{"compound": "(110)-oriented Al2 B2 Fe3 surface", "space_group": "Cmmm, orthorhombic", "system": "11.4-Å-thick slab", "method": "GGA-PBEsol", "work function φ [eV]": 4.72}
{"compound": "Cd4ZnHgS6", "space_group": "Cm", "method": "DFT-LDA", "heat of formation [eV per atom]": -0.65}
{"compound": "(100)-oriented Au1 Pd8 Zn2 surface", "space_group": "C2/m, monoclinic", "system": "13.1-Å-thick slab", "method": "SevenNet-l3i5 (machine-learned potential)", "surface energy per unit area [J m-2]": 1.38}
{"compound": "Mg1 P4 Si2 Zn1", "space_group": "I-4, tetragonal", "system": "gold on the magnesium site, 1 in every 5 substituted", "method": "r²SCAN", "calculated maximum gap around the Fermi energy [eV]": 0.975, "calculated ε(lowest unoccupied) − ε(highest occupied) [eV]": 0.000}
{"compound": "Mg1 Pt2 Ta1", "system": "(110) film, ca. 12 Å thick, outermost magnesium exchanged for cadmium", "method": "HISS", "calculated energy gap [eV]": 0.00}
{"compound": "(100)-oriented Br3 Cl1 Cs2 Hg1 surface", "space_group": "Immm, orthorhombic", "system": "13.6-Å-thick slab", "method": "HSE", "surface energy per unit area [J m-2]": 0.12}
{"compound": "Bi1 Ir1 Sc1", "space_group": "F-43m, cubic", "system": "neutral iridium-site vacancy, periodic cell with 24 atoms", "method": "HSE", "density of states within about 0.4 eV of the Fermi energy [states/eV per atom]": 0.579}
{"compound": "(0001)-oriented Co2 Ni3 Pt1 surface", "space_group": "R-3m, rhombohedral", "system": "12.4-Å-thick slab", "method": "PET-OMat-S (machine-learned potential)", "surface energy per unit area [J m-2]": 1.60}
{"compound": "Cd2 Cs1 Pb1 Rb1 Se4", "space_group": "Cm, monoclinic", "method": "r²SCAN", "heat of formation [eV per atom]": -0.99}
{"compound": "As4 B1 Ga7 Sb4", "space_group": "P1, triclinic", "system": "neutral arsenic-on-antimony antisite (site 2 of 4), relative to the pure elements, supercell of 32 atoms", "method": "optB88-vdW", "remark": "doubtful: it includes the strain energy of another functional's geometry", "formation energy E_f [eV]": -0.51}
{"compound": "GaGeSe", "space_group": "R-3m", "system": "sheet, 2 layers", "method": "HISS", "calculated minimum direct band gap [eV]": 1.581}
{"compound": "I1 La1 Tl1", "space_group": "P-3m1, trigonal", "system": "sheet, number of layers: 2", "method": "r2SCAN+D3(BJ)", "cleaving energy [J m-2]": 0.21}
{"compound": "Ga2 Se1 Y2", "space_group": "R-3m, rhombohedral", "method": "r2SCAN-L", "density of states within about 0.2 eV of the Fermi energy [states/eV per atom]": 0.228}
{"compound": "Co3AgCu3", "space_group": "R3m", "method": "r²SCAN", "net magnetic moment μ [μB per atom]": 0.79}
{"compound": "Fe1 Pd8", "space_group": "I4/mmm, tetragonal", "method": "BEEF-vdW", "net magnetic moment μ [μB per atom]": 0.66}
{"compound": "Li9BiSb2", "space_group": "Immm", "system": "(001) surface, 20.8 Å film", "method": "HSE", "nearest-neighbor distance averaged over all atoms [angstrom]": 2.780, "slab thickness between the outermost nuclei [angstrom]": 18.87, "minimum interatomic distance [angstrom]": 2.698}